Simulation summary

According to OFR2, an Ir_Cu center in CaCuO2 (calcium copper oxide) [No. 123] (1-in-8 replacement) has a density of states within about 0.4 eV of the Fermi energy of 0.252 states/eV per atom, a spin polarisation of the electronic states near the Fermi level of -22.05 %, a net magnetic moment of the simulation cell (spin only) of 1.876 μ_B and a max. atomic spin moment ms of 0.986 μ_B.

According to r2SCAN, a V_Zn (q = 0) center (4-fold site) in Ba2Au4Zn3Ga intermetallic [No. 115] (calculated in a cell of 30 atoms) has a density of states within about 0.4 eV of the Fermi energy of 0.466 states/eV per atom.

According to r2SCAN, Zr3VNi8Ga4 [Pm-3m] has a calculated density of 8.281 g/cm^3, an average nearest-neighbour interatomic distance of 2.503 angstrom, a cell parameter a of 5.992 angstrom, an average bond length from V to its 8 closest atoms of 2.406 angstrom and an average bond length from Zr to its 8 closest atoms of 2.664 angstrom.

According to HSEsol, a (001)-oriented surface of V2MoO6 (vanadium molybdenum oxide) [No. 136] (16.5 Å thick film) (remark: doubtful: it includes the strain energy of another functional's geometry) has a surface formation energy of -0.7 J/m^2.